r2SCAN gives α-B<sub>2</sub>Mg<sub>4</sub>O<sub>25</sub>S<sub>6</sub> a maximum phonon wavenumber of 1478 cm⁻¹, a highest LO phonon frequency at Γ of 1476 cm⁻¹, a mean vibrational frequency of 560 cm⁻¹, a Debye temperature Θ<sub>D</sub> based on the mean phonon frequency ⟨ω⟩ of 1075 K, a widest gap in the phonon density of states of 134 cm⁻¹ and a vibrational zero-point energy of 104.2 meV/atom.
r2SCAN+rVV10 gives Ba<sub>3</sub>S<sub>7</sub>Sn<sub>2</sub> (P2<sub>1</sub>/c, monoclinic) a maximum phonon wavenumber of 416 cm⁻¹, a highest LO phonon frequency at Γ of 416 cm⁻¹, a mean vibrational frequency of 168 cm⁻¹, a Debye temperature Θ<sub>D</sub> based on the mean phonon frequency ⟨ω⟩ of 323 K, a widest gap in the phonon density of states of 38 cm⁻¹ and a vibrational zero-point energy of 31.3 meV/atom.
r2SCAN+rVV10 predicts that Ba<sub>2</sub>P<sub>2</sub>Se<sub>6</sub> (P2<sub>1</sub>/c, monoclinic) has a maximum phonon wavenumber of 482 cm⁻¹, a mean vibrational frequency of 172 cm⁻¹, a Debye temperature Θ<sub>D</sub> based on the mean phonon frequency ⟨ω⟩ of 329 K, a widest gap in the phonon density of states of 147 cm⁻¹, a vibrational zero-point energy of 31.9 meV/atom and a c<sub>V</sub>(298 K) of 0.283 J/(g K).
r2SCAN+rVV10 predicts that RePCl9 (P-1) has a maximum phonon wavenumber of 662 cm⁻¹, a mean vibrational frequency of 215 cm⁻¹, a Debye temperature Θ<sub>D</sub> based on the mean phonon frequency ⟨ω⟩ of 413 K, a widest gap in the phonon density of states of 177 cm⁻¹, a vibrational zero-point energy of 40.0 meV/atom and a c<sub>V</sub>(298 K) of 0.454 J/(g K).
r2SCAN predicts that rock-salt YSe (Fm-3m) has a maximum phonon wavenumber of 206 cm⁻¹, a mean vibrational frequency of 136 cm⁻¹, a Debye temperature Θ<sub>D</sub> based on the mean phonon frequency ⟨ω⟩ of 260 K, a widest gap in the phonon density of states of 37 cm⁻¹, a vibrational zero-point energy of 25.2 meV/atom and a c<sub>V</sub>(298 K) of 0.285 J/(g K).
r2SCAN+rVV10 gives Ca<sub>3</sub>PSb (Pmmn, orthorhombic) a maximum phonon wavenumber of 317 cm⁻¹, a highest LO phonon frequency at Γ of 317 cm⁻¹, a mean vibrational frequency of 162 cm⁻¹, a Debye temperature Θ<sub>D</sub> based on the mean phonon frequency ⟨ω⟩ of 310 K, a widest gap in the phonon density of states of 0 cm⁻¹ and a vibrational zero-point energy of 30.1 meV/atom.
r2SCAN predicts that AgO<sub>3</sub>Y (Pbcm, orthorhombic) has a maximum phonon wavenumber of 686 cm⁻¹, a highest LO phonon frequency at Γ of 686 cm⁻¹, a mean vibrational frequency of 324 cm⁻¹, a Debye temperature Θ<sub>D</sub> based on the mean phonon frequency ⟨ω⟩ of 621 K, a widest gap in the phonon density of states of 35 cm⁻¹ and a vibrational zero-point energy of 60.2 meV/atom.
r2SCAN predicts that KNaGeO3 (Pna21) has a maximum phonon wavenumber of 868 cm⁻¹, a highest LO phonon frequency at Γ of 868 cm⁻¹, a mean vibrational frequency of 315 cm⁻¹, a Debye temperature Θ<sub>D</sub> based on the mean phonon frequency ⟨ω⟩ of 604 K, a widest gap in the phonon density of states of 117 cm⁻¹ and a vibrational zero-point energy of 58.6 meV/atom.
r2SCAN gives O<sub>15</sub>Pb<sub>5</sub>Ti<sub>4</sub>Zr (Cmm2, orthorhombic) a maximum phonon wavenumber of 866 cm⁻¹, a highest LO phonon frequency at Γ of 835 cm⁻¹, a mean vibrational frequency of 303 cm⁻¹, a Debye temperature Θ<sub>D</sub> based on the mean phonon frequency ⟨ω⟩ of 581 K, a widest gap in the phonon density of states of 20 cm⁻¹ and a vibrational zero-point energy of 56.3 meV/atom.
r2SCAN gives tetragonal As<sub>2</sub>O<sub>5</sub> a maximum phonon wavenumber of 971 cm⁻¹, a mean vibrational frequency of 452 cm⁻¹, a Debye temperature Θ<sub>D</sub> based on the mean phonon frequency ⟨ω⟩ of 868 K, a widest gap in the phonon density of states of 59 cm⁻¹, a vibrational zero-point energy of 84.1 meV/atom and a c<sub>V</sub>(298 K) of 0.514 J/(g K). In experiments on As2O5 (P212121), the Debye temperature is 240 K (calorimetric).
r2SCAN predicts that AlIrTiZn (F-43m, cubic) has a maximum phonon wavenumber of 366 cm⁻¹, a highest LO phonon frequency at Γ of 303 cm⁻¹, a mean vibrational frequency of 202 cm⁻¹, a Debye temperature Θ<sub>D</sub> based on the mean phonon frequency ⟨ω⟩ of 388 K, a widest gap in the phonon density of states of 72 cm⁻¹ and a vibrational zero-point energy of 37.6 meV/atom.
r2SCAN+U predicts that CuMnO<sub>8</sub>P<sub>2</sub> (P2<sub>1</sub>/m, monoclinic) (remark: may be too low, without LO-TO splitting) has a maximum phonon wavenumber of 1109 cm⁻¹.